At the DD-r2SCAN level, an Ag dopant on a Si site in 3C-silicon carbide (space group F-43m, no. 216) (net spin 2 μB at charge +1 and 3 μB at charge 0) (remark: such values missed their lab check) shows a Franck–Condon relaxation energy in charge state +1 after a vertical transition from charge state 0 of 0.20 eV, a Huang-Rhys parameter for charge state +1, from the relaxed geometry of charge state 0 of 2.8, an effective phonon energy at charge +1, +1/0 configuration coordinate of 55 meV, a Franck–Condon relaxation energy in charge state 0 after a vertical transition from charge state +1 of 0.21 eV, a Huang-Rhys parameter for charge state 0, from the relaxed geometry of charge state +1 of 2.8 and an effective phonon energy at charge 0, +1/0 configuration coordinate of 58 meV.

According to r2SCAN ΔSCF on HSE06 geometries, an O atom (bonded to 2 Al at 1.82 to 1.86 Å and 1 Ga at 2.06 Å; 2.8 Å from the defect's centre; 0.8 Å into the amorphous Al2O3 from the interface at the Ga face (0001) of Al0.25Ga0.75N) at an N vacancy with added F (charge 0; 0.6 Å into the Al0.25Ga0.75N from the interface at the Ga face (0001) of Al0.25Ga0.75N) in a stack of Al2O3 on (0001) Al0.25Ga0.75N (remark: atoms' shifts narrowly missed their lab check; one small model of the interface; the glass has partly ordered) has an O 1s CLS vs. mean BE inside defect-free a-Al2O3 of -0.24 eV.

According to HSE06 on r2SCAN geometries, an H atom (neighbours Ga at 1.55 Å (which has 3 O), Ga at 2.17 Å (3 O); nearest O at 2.43 and 2.49 Å; H at 2.13 Å) at an O vacancy holding two H (charge 0; as two H on metals; the missing O was bonded to 3 Ga; nearest metals Ga at 1.7 Å, Ga at 1.9 Å, Ga at 2.3 Å, Ga at 3.3 Å and Ga at 3.4 Å) in amorphous gallium zinc oxide with an atomic Ga:Zn ratio of 5:1 (remark: such values missed their lab check, which had only other elements; a learned potential made the glass) has an electric quadrupole coupling constant C_Q of the ²H nucleus of 0.080 MHz and an EFG tensor asymmetry of 0.20.

According to r2SCAN, V_Ge near the pseudomorphic Ge/Si(001) interface (8.0 Å into the Ge from interface 1, at a site bonded to 4 Ge) (remark: one site in one model; one charge is only metastable; the same calculation in HSE06 missed its lab check) has an energy of the 0/-1 charge transition level above the valence-band maximum of germanium of -0.12 eV.

According to transition-state theory with Eckart tunneling on ωB97M-V//ωB97X-D3(BJ), the gas-phase protolysis TaH2Cp2I + HI → TaHCp2I2 + H2 (remark: this method missed its lab check on rates) has a log10 k at 100 °C (high-pressure limit, k in cm³ molecule⁻¹ s⁻¹) of -17.5, a log10 k at 200 °C (high-pressure limit, k in cm³ molecule⁻¹ s⁻¹) of -16.5, a log10 k at 300 °C (high-pressure limit, k in cm³ molecule⁻¹ s⁻¹) of -15.8 and a log10 k at 400 °C (high-pressure limit, k in cm³ molecule⁻¹ s⁻¹) of -15.3.

At the r2SCAN level, the C-F pair, with C interstitial and F substituting off-center for Ir, in Ir (iridium) (space group Fm-3m, no. 225) (108-site supercell, 3.89 Å apart, sharing no host neighbours, C beside 6 Ir, F beside 3 Ir) (remark: not checked against measurements; may include binding to the vacancy beside F; the interaction reaches far, so further shells and periodic images may matter) shows a binding energy of the complex (positive if association is favoured) of 0.443 eV.

At the r2SCAN level, interstitial B at the metastable form of the coincidence interface of Si-terminated NiSi2(111) with N-terminated TiN(111) (one solute atom per 0.88 nm², matched at 7:12 surface cells, rotated by 10.9°, TiN strained by -2.8% and -2.8%) (remark: this method missed its lab check; an idealized interface, with no sites tried inside the TiN; the clean interface may be only metastable; the conductor would break within itself first; the fracture surfaces are metastable) shows an effect of solute on work of separation, per solute atom, Rice-Wang (positive = cohesion-enhancing, negative = embrittling), TiN-side fracture surface carrying the solute of -2.58 eV and a ΔW_sep/A, solute on the TiN fracture surface of -0.47 J/m².

At the DD-PBE0 on HSE06 geometries level, a defect pair of a Mg dopant on a Ga site and a P monovacancy in GaP (gallium(III) phosphide) (charge -1, spin 1/2, about Cs symmetry, nucleus: P with 4 Ga at 2.36 to 2.41 Å, 2.41 Å from the atom with the most spin) shows a site spin magnetisation (Voronoi-cell integration) of 0.031 electrons.

At the r2SCAN level, a Mn substitutional in Zr (zirconium) (space group P6_3/mmc, no. 194) (remark: not checked against measurements) shows a dissolution energy of Mn, referenced to bulk Mn of 0.19 eV.

At the PBEsol + transition-state theory with r2SCAN vibrations level, the Al-Hf compound Al3Hf (space group I4/mmm, no. 139) (stoichiometric crystal, D022 structure) (remark: the same calculation in r2SCAN missed its lab check on diffusion in compounds; a lower path may exist) shows a local Arrhenius slope −kB ∂ln D/∂(1/T) at 300 °C for net-transport, non-tracer D of whole formula units within the basal plane of 3.62 eV, a log10 of the mass-transport (not tracer) diffusion coefficient of whole formula units in cm²/s at 100 °C in the basal plane of -51.3, a log10 of the mass-transport (not tracer) diffusion coefficient of whole formula units in cm²/s at 300 °C in the basal plane of -34.2 and a log10 of the mass-transport (not tracer) diffusion coefficient of whole formula units in cm²/s at 400 °C in the basal plane of -29.5.

At the LAK ΔSCF on r2SCAN geometries level, an O atom (of a hydroxyl; neighbours Zn at 1.99 Å (which has 4 O), Zn at 2.13 Å (4 O), Zn at 2.16 Å (5 O); H at 0.987 Å; 0.99 Å from the defect) at interstitial H (charge +1; as a hydroxyl; nearest metals Zn at 2.3 Å, Zn at 2.5 Å, Zn at 2.5 Å, Zn at 2.6 Å and Ga at 2.8 Å) in amorphous phase of In-Ga-Zn-O with 2:1:3 cation stoichiometry (remark: a learned potential made the glass; without the cell's charged background, about 0.2 eV higher per unit of positive charge) shows an oxygen 1s core-level binding energy minus its mean value in the film without defects of 1.58 eV.

According to HSE06, Bi on Ga's site in β-Ga2O3 (space group C2/m) (on the Ga site with 6 O neighbours at a mean 2.00 Å, net spin 1 μB at charge +1 and 0 μB at charge 0) (remark: the host also self-traps holes; such values missed their lab check) has an emission linewidth at 0 K for hole capture by the 0 charge state of 0.51 eV.

According to transition-state theory with Eckart tunneling on PW6B95-D3(BJ)//ωB97X-D3(BJ), the gas-phase abstraction Ir(EtCp)(CO)2 + Cl → Ir(cyclo[C(CH2CH2)CHCHCHCH])(CO)2 + HCl (remark: not checked against measurements; the pair may be trapped as a complex) has a log10 k at 100 °C (high-pressure limit, k in cm³ molecule⁻¹ s⁻¹) of -9.7, a log10 k at 200 °C (high-pressure limit, k in cm³ molecule⁻¹ s⁻¹) of -10.0, a log10 k at 300 °C (high-pressure limit, k in cm³ molecule⁻¹ s⁻¹) of -10.3 and a log10 k at 400 °C (high-pressure limit, k in cm³ molecule⁻¹ s⁻¹) of -10.5.

According to r2SCAN on HSE06 geometries, a N dopant on an O site in zircon (ZrSiO4) (charge +2, spin 1/2, about C1 symmetry, nucleus: Zr with 8 O at 2.04 to 2.53 Å, 3.43 Å from the atom with the most spin) (remark: a lower, rearranged state exists; the isotropic part lacks core polarization; in a test radical the isotropic part was over 25% off the all-electron value) has a ⁹¹Zr anisotropic hyperfine coupling constant b (A∥ = a + 2b) of -1.19 MHz.

According to LC-ωPBE-D3(BJ)/SMD//B3LYP-D4 with no outer waters, the aqueous conversion of [Sb(C10H13N2O8)] (roughly square pyramidal, singlet, ligand bound by 2 amine N and 3 carboxyl O, protonated at carboxyl O) to [Sb(C10H13N2O8)(H2O)] (pentagonal pyramidal, singlet, ligand bound by 2 amine N and 3 carboxyl O, protonated at carboxyl O) (balanced by liquid water; ligand, in any protonation state: ethylenediaminetetraacetate) (remark: not checked against measurements) has a ΔG° at 25 °C of 30.9 kJ mol⁻¹.

At the B3LYP-D4/C-PCM level, the ZrO2 model cluster Zr(OH)3-OZr(OH)3 at the third transition state of its zirconium–oxygen bond cleavage by H2SO4 in aqueous medium (3 further explicit waters, etchant at 1 mol/L, its parts already together, a path on which the metal first binds the new group; at this point: H transfer) shows a Zr–O(leaving group) distance of 2.362 Å and a magnitude of the imaginary frequency ν‡ of 614 cm^-1.

At the PBEsol level, w-Zn0.67Mg0.33O with 2.08% Si and 2.08% compensating vacancies on the cation sublattice (stress-free, one quasi-random Zn30Mg16SiO48 cell, uniform polarization reversal through the layered hexagonal structure) (remark: not checked against measurements) shows a polarisation switching barrier of 50.4 meV per formula unit, a ΔE(reversed − initial), same dopant site occupancy of 1.2 meV per formula unit and a Ps = ΔP/2 along the c axis of 82.0 μC/cm2.

According to r2SCAN, a Ga atom (bonded to 4 O; 3.70 Å from the defect) at an O vacancy (charge +2; the missing O was bonded to 2 Ga and 2 Zn; nearest metals Ga at 2.1 Å, Ga at 2.3 Å, Zn at 2.4 Å, Zn at 2.7 Å and Ga at 3.6 Å) in amorphous gallium zinc oxide with an atomic Ga:Zn ratio of 2:1 (remark: not checked against measurements; a learned potential made the glass; without the cell's charged background, about 0.2 eV higher per unit of positive charge; with the core hole its sign may differ) has a ΔEB(Ga 1s, initial state) with respect to the pristine-film Ga average of 0.09 eV and a ΔEB(Ga 1s, initial state) with respect to the same site in the defect-free cell of 0.07 eV.

According to r2SCAN+rVV10, the reaction O-B(NMe2)2* + H2O → O-B(NMe2)(OH)* + HNMe2 (co-reactant's ligand exchange; following O-H* + B(NMe2)3 → O-B(NMe2)2* + HNMe2; the grafted B is bonded to one O of the surface) on α-cristobalite SiO2(101) with 4.9 single silanols per nm² (1.63 nm² cell) has a final-state B–O bond length (new bond) of 1.40 Å and a final-state H–O bond length (new bond) of 0.97 Å.

According to HSE06-D3(BJ)//r2SCAN+rVV10 with a ωB97M-V cluster correction, the etch step (*Si)2(*SiH)Si• + SF6(g) → (*Si)2(*SiH)SiF + SF5(g) (the dangling bond taking F from SF6) on Si(100)-(2×1):H with one H per dimer atom (1.18 nm² cell) (remark: r2SCAN+rVV10 missed its lab check on barriers; semilocal DFT tends to lower or remove radicals' barriers) has an activation energy from the adsorbed state of 0.73 eV, an ETS (relative to separated reactants) of 0.51 eV, an E(TS) − E(adsorbed products) of 2.21 eV and a max(E_later − E_earlier) over all pairs of states on the reaction pathway, desorption included of 0.73 eV.

According to PBEsol on HSE06 geometries, a defect pair of a Ga dopant on a Zr site and an O monovacancy in monoclinic zirconium oxide (charge -2, spin 1/2, on the O site with 3 Zr at a mean 2.09 Å, about C1 symmetry, nucleus: Zr with 6 O at 2.11 to 2.26 Å, with the most spin) has a site spin magnetisation (Voronoi-cell integration) of 0.329 electrons.

According to PBEsol on HSE06 geometries, an O vacancy (charge 0; 0.1 Å into the amorphous GeO2 from the interface; nearest its centre are Ge at 1.4 Å, Ge at 1.5 Å and O at 2.2 Å) in a stack of GeO2 on Ge(001) (remark: atoms' shifts narrowly missed their lab check; one small model of the interface) has an initial-state shift in the 2p binding energy of one germanium atom caused by the defect centered 3.3 Å away of 0.09 eV, an initial-state shift in the 1s binding energy of one oxygen atom caused by the defect centered 3.4 Å away of -0.02 eV, an initial-state contribution to the defect-induced Ge 2p binding-energy shift ΔEB, averaged over 2 atoms at a distance of 3.4 Å from the defect center of -0.04 eV, an initial-state shift in the 2p binding energy of one germanium atom caused by the defect centered 3.9 Å away of -0.05 eV, an initial-state shift in the 1s binding energy of one oxygen atom caused by the defect centered 4.1 Å away of -0.02 eV and an initial-state shift in the 1s binding energy of one oxygen atom caused by the defect centered 4.3 Å away of 0.14 eV.

At the ωB97X-D3(BJ) level, the reactant complex of the protolysis reaction Sc(N(CH3)2)3 + N2H4 → Sc(N(CH3)2)2(NH2NH) + HN(CH3)2 in the gas phase (singlet) shows a H–N distance (bond formed in the reaction) of 2.28 Å and a Mayer bond index of the H-N bond that the reaction creates of 0.03.

At the r2SCAN on HSE06 geometries level, a defect pair of a Hf dopant on an Al site and a Li dopant on an Al site in AlN (aluminum nitride) (charge +1, spin 1, about Cs symmetry, nucleus: Li with 4 N at 1.93 to 2.14 Å, part of the defect, 2.14 Å from the atom with the most spin) shows an isotropic HFCC of ⁷Li of 0.49 MHz, a ⁷Li dipolar hyperfine coupling T (A∥ = a_iso + 2T) of -1.87 MHz, a ⁷Li quadrupole coupling constant (QCC) of 0.27 MHz and a site spin magnetisation (Voronoi-cell integration) of 0.078 electrons.

According to harmonic transition-state theory on optB88-vdW//rev-vdW-DF2, the reaction Al(CH2CHCH2)(N(CH3)2)2* → Al(CH2CHCH2)(N(CH3)2)* + N(CH3)2* on Al-terminated Ni2Al3(10-11) (remark: the same calculation in rev-vdW-DF2 missed its lab check on barriers) has a base-10 logarithm of the forward reaction rate constant in s⁻¹ at 200 °C of 6.1, a base-10 logarithm of the forward reaction rate constant in s⁻¹ at 300 °C of 7.3, a base-10 logarithm of the forward reaction rate constant in s⁻¹ at 400 °C of 8.2, a 300 °C reverse rate constant per site at unit coverages, log10(k/s⁻¹) of 1.3 and a reactive sticking coefficient at 300 °C (log10) of 0.0.

At the HSE06 level, W on Hf's site next to interstitial O in HfZrO4 (space group Pc) (polar orthorhombic phase, Hf and Zr in alternate (001) planes, charge -1, spin 1/2, about C1 symmetry, nucleus: Hf with 7 O at 2.07 to 2.26 Å, 3.6 Å from the atom with the most spin) shows a site spin magnetisation (Voronoi-cell integration) of 0.005 electrons and a d contribution to the site's PAW-sphere spin magnetisation of 0.006 electrons.

At the r2SCAN level, a Ga atom (bonded to 4 O; 3.98 Å from the defect) at an O vacancy (charge +2; the missing O was bonded to 2 Ga and 1 Zn; nearest metals Ga at 1.6 Å, Ga at 2.4 Å, Zn at 2.7 Å, Ga at 3.0 Å and Ga at 3.5 Å) in amorphous phase of In-Ga-Zn-O with 1:4:1 cation stoichiometry (remark: such values missed their lab check; a learned potential made the glass; includes a lasting rearrangement of the glass) shows a ⁷¹Ga NMR quadrupolar coupling parameter C_Q of 13.7 MHz and an EFG tensor asymmetry of 0.74.

According to DD-PBE0 on HSE06 geometries, a defect pair of a Nb dopant on a Hf site and an O monovacancy in monoclinic hafnium dioxide (space group P2_1/c, no. 14) (charge 0, spin 1/2, on the O site with 4 Hf at a mean 2.20 Å, about C1 symmetry, nucleus: Hf with 7 O at 2.04 to 2.24 Å, 3.56 Å from the atom with the most spin) (remark: hardly checked against measurements for such a metal; the isotropic part lacks core polarization) has an isotropic hyperfine coupling constant of ¹⁷⁷Hf of 9.29 MHz and a ¹⁷⁷Hf dipolar HFC A_dip (A∥ = A_iso + 2A_dip) of 0.38 MHz.

At the B3LYP-D4/C-PCM level, the TS for Al-N bond rupture in Al(OH)F(H2O)-NHAl(OH)2(H2O) (cluster model of AlN) by aqueous OH⁻ (3 further explicit waters, etchant at 1 mol/L, hydrolysis; at this point: Al-N breaks) shows an Al–N(leaving group) distance of 2.929 Å and a magnitude of the imaginary frequency ν‡ of 94 cm^-1.

According to HSE06 on r2SCAN geometries, a Zn atom (bonded to 4 O; 3.23 Å from the defect) at an O vacancy (charge +2; the missing O was bonded to 3 In; nearest metals In at 2.5 Å, In at 2.6 Å, In at 3.0 Å, Zn at 3.2 Å and Zn at 3.4 Å) in amorphous In-Ga-Zn oxide (In:Ga:Zn = 3:1:2) (remark: such values missed their lab check; a learned potential made the glass) has a ⁶⁷Zn quadrupole coupling constant (C_Q) of 22.3 MHz.

At the DD-PBE0 on r2SCAN geometries level, an Mo atom inserted into amorphous ZrO2 (charge 0, mean over cells) (remark: not checked against measurements; a learned potential made the glass; an electronic state is unsure) shows an effective migration barrier over 10 Å, measured from the lowest site of 3.47 eV.

According to PBE0-D3(BJ)/SMD//B3LYP-D4, the cleavage of the Si–N bond of the silicon nitride cluster model Si(NH2)2(OH)-NHSiH3 by HF in aqueous solution (4 further explicit waters, etchant at 1 mol/L, associative path) (remark: this method missed its lab check) has a relative Gibbs energy of the pre-reactive complex (25 °C, separated reactants as zero) of -7.5 kJ mol⁻¹, a ΔG‡(TS1) vs. separated reactants (Si–F formation, 25 °C) of 12.3 kJ mol⁻¹, a ΔG of the first intermediate (adduct) vs. separated reactants at 25 °C of -40.7 kJ mol⁻¹, a Gibbs free energy of the second transition state (H transfer) relative to the separated reactants at 25 °C of 6.8 kJ mol⁻¹, a ΔG(IM2) relative to isolated reactants (adduct, T = 25 °C) of 4.8 kJ mol⁻¹ and a Gibbs free energy of TS3 (2 H transfers) relative to the separated reactants at 25 °C of 10.3 kJ mol⁻¹.